F-loss channel forming VOF⁻ in DEA to gaseous VOF2 | ωB97M-V//ωB97X-D3(BJ) (remark: not checked against measurements) | thermodynamic energy threshold E_thr at 0 K: 3.94 eV
reaction TiH2F(g) + e⁻ → TiHF⁺(g) + H(g) + 2e⁻ | B2GP-PLYP-D3(BJ)//ωB97X-D3(BJ) (remark: not checked against measurements) | thermodynamic energy threshold E_thr at 0 K: 10.26 eV